At the r2SCAN meta-GGA level, Sr3NiO4 [Pmmm] shows a theoretical least direct gap of 0.75 eV. At the r2SCAN+rVV10 level, Sc₂Mg₂Te₅ [#8] shows a formation energy of -1.24 eV/atom. According to HSE06 fit to orders, Monte Carlo, Fe₂NiLi₂O₅ [#2] (transition: Curie) has a Curie temperature by the fit to orders in HSE06 of 176 K. According to r2SCAN+rVV10, TiNi₂Te₃ [#11] has a formation energy of -0.51 eV/atom. According to r2SCAN+U+rVV10, GaCoBiO₆ [#150] has a largest atomic moment of 0.94 μB. At the r2SCAN+rVV10 level, the (010) surface of CsRbKAuPb3Sn [Pc] shows a surface energy of 0.45 J/m2. At the r2SCAN+rVV10 level, MoMg₂Se₃ [#2] shows a volume of 20.4 Å³/atom. According to r2SCAN meta-GGA, InTi3N3 [P4/nmm] has a formation energy of -1.56 eV/atom. At the r2SCAN+U level, Mn₅Cd₃O₈ [#217] shows a density of 5.35 g/cm³ and an energy above competing phases of 53 meV/atom. At the vdW-DF-cx level, Zn₂NI [#62] shows a formation energy of -0.28 eV/atom. According to r2SCAN meta-GGA, a (011̄1) slab of GaMn₃V₂ [#164] has a surface energy of 2.13 J/m2. At the r2SCAN meta-GGA level, Ta₃InN₆ [#162] shows a theoretical least direct gap of 1.17 eV.